| compound | functional | shortest Au-Au distance [Å] |
|---|---|---|
| Sigma-3 (111)[1-10] symmetric tilt grain boundary in face-centred cubic Au | r²SCAN | 2.92 |